Calculated properties

Compound  Symmetry  System  Theory  Remark  Result
Ge2 O8 Si1 W1  Cmm2, no. 35  -  PBEsol  -  near-Fermi-level density of states (DOS, window half-width ≈ 0.4 eV) 0.235 states/eV per atom
GaP (gallium phosphide)  -  V_Ga^{0}, 32-site supercell, μ_Ga at the Ga-rich limit  RPBE  doubtful: it includes the strain energy of another functional's geometry  E_f 3.84 eV
MgAgAs-type LuNiSb  -  V_Sb^{0}, simulation box of 24 atoms  PBEsol  -  average displacement of first-nearest-neighbor atoms away from the defect site 0.128 Å; max. displacement of host atoms 0.128 Å
ordered HgTe0.75S0.25  P-43m, no. 215  -  Stillinger-Weber (force field)  -  mean atomic volume 31.3 Å³/atom
ordered GeS0.25Se0.75  Pm, no. 6  -  r2SCAN+rVV10  -  reciprocal of the direction-averaged inverse hole effective mass 1.156 m₀
ordered W0.5Mo0.5N  P3m1, no. 156  -  PBE+rVV10L  -  near-Fermi-level density of states (DOS, window half-width ≈ 0.4 eV) 0.398 states/eV per atom
zinc-blende ZnS  F-43m, no. 216  Cu_Zn, with 6.25% copper  r2SCAN  -  cell parameter a 5.375 Å; mean distance between the dopant and its 4 nearest neighbours 2.289 Å; relative change in volume per atom -0.762 %
Li1 N3 Si2 (1 1 0)  Cmc2_1, no. 36  slab thickness = 13.8 Å  PBEsol  -  calculated minimum vertical band gap 3.830 eV